DFT results

crystal; symmetry; method; remark; energy of formation [eV/atom]; measured
La2IrCuSb4; P-4m2, #115; DFT (PBE); -; -0.69; -
YSi2; P6/mmm; DFT-LDA; -; -0.63; -
Si4GeSn3; Cm; PET-OMat-S (machine-learned potential); -; 0.12; -
Sc2InN3; P-3m1; DFT (PBEsol); -; -1.33; -
CsRbPtI6; F-43m, #216; DFT (PBE); -; -0.95; -
CoAgRu2; P6/mmm, #191; DFT (PBE); -; 1.13; -
GaAlNAs; Pmm2, #25; PBE+D3(BJ); doubtful: it includes the strain energy of another functional's geometry; -0.35; -
ScTaB4; Pmmm; PW91; doubtful: it includes the strain energy of another functional's geometry; -0.89; -
zinc-blende ZnS; -; PBE+D3(BJ); doubtful: it includes the strain energy of another functional's geometry; -0.87; formation enthalpy = -202.9 kJ/mol (sphalerite, 298 K)
Cs2Pb2Cl3I3; Pmmm, #47; PBE+D3(BJ); doubtful: it includes the strain energy of another functional's geometry; -1.43; -
Ga2AlNAs2; P3m1; PBE+SOC; doubtful: it includes the strain energy of another functional's geometry; -0.26; -
In3ClBr2; P-6m2, #187; DFT (PBEsol); -; -0.69; -